DFT results

Q: What does RPA@r2SCAN give for InZr2C (R-3m)?
A: The energy of formation is -0.79 eV/atom.